DFT results

We ran AM05 on inverse perovskite InSc3N (+1.5% strain along [001], no Poisson relaxation) and found that its R(589 nm) is 53.37 %, its real refractive index (589 nm) is 4.142, its k (589 nm) is 3.015, its real refractive index (193 nm) is 1.006 and its k (193 nm) is 2.016.
When NbLuSr2O6 in C2/m, #12 is calculated with WC (remark: doubtful), the mh* (harmonic average over directions) is 0.853 m₀.
When Mo3Ti in R-3m, #166 (ε_biax = -3% in the (11-20) plane) is calculated with EAM (force field), the mean atomic volume is 15.4 Å³ per atom.
When divanadium nitride (V2N) in I4_1/amd, #141 is calculated with MACE-MPA-0 (machine-learned potential), the second-order elastic constant C44 is 57.92 GPa, the Hill-averaged Poisson ratio is 0.354, the polycrystalline longitudinal elastic wave velocity vl is 6.803 km s⁻¹, the isotropic aggregate VS is 3.230 km s⁻¹ and the θD from elastic constants is 491.6 K.
When InGa7Te3Se5 in P3m1 is calculated with rev-vdW-DF2, the E_f is -0.43 eV/atom.
We ran PET-OMAD-S (machine-learned potential) on Ga4MgBa in P6/mmm, #191 and found that its lowest q = 0 optical phonon frequency ν_opt (minus sign if imaginary) is 60.03 cm-1.
When beta-silver gallate ([001]–[010] shear strain: +1.8%) is calculated with HSE06, the mean nearest-neighbor separation is 1.968 Å, the shortest bond length from O to its first coordination sphere is 1.837 Å and the d_max from O to its first coordination shell is 1.850 Å.
We ran LDA on Ni2HfY in P4/mmm, #123 and found that its D(E) averaged from about 0.2 eV below to about 0.2 eV above EF is 0.820 states/eV per atom and its average vF is 3.876 10⁵ m/s.
We ran GGA-PBEsol on AgNa2AsS4 in Pmn21 and found that its mean atomic volume is 24.4 Å³ per atom.
When Ti3Sr2BaO9 in P4/mmm, #123 is calculated with r²SCAN, the lattice parameter a is 3.942 Å, the c-axis length is 11.82 Å, the ρ is 5.424 g/cm³, the mean nearest-neighbor separation is 2.124 Å, the shortest bond length from Sr to its first coordination sphere is 2.751 Å and the d_max from Sr to its first coordination shell is 2.787 Å.
When GaAlS3 in R3m, #160 is calculated with PET-OMAD-S+D3(BJ) (machine-learned potential), the E_f is -0.94 eV/atom.
We ran GGA-PBEsol on C4H14Br2CoN2O6 in P2_1/c, #14 and found that its bulk modulus B0 is 13 GPa.
When PtZrSi3 in P2/m, #10 is calculated with r²SCAN, the ρ is 7.385 g/cm³, the mean nearest-neighbor separation is 2.421 Å, the lattice parameter a is 4.116 Å, the lattice parameter b is 3.845 Å, the c-axis length is 10.70 Å and the conventional unit cell angle β is 100.2 degrees.
When InZn5Sc6 in Cmmm, #65 (in the unit cell of Sc6Zn5Al) is calculated with r²SCAN, the D(E) averaged from about 0.4 eV below to about 0.4 eV above EF is 0.690 states/eV per atom.
We ran MGGAC on Mo2W3Ta3 in Immm, #71 and found that its D(E) averaged from about 0.2 eV below to about 0.2 eV above EF is 0.484 states/eV per atom.
We ran MS-PBEl on Sn2Eu3Se2Te3 in C2/m, #12 and found that its magnetization M is 2.10 μ_B/atom.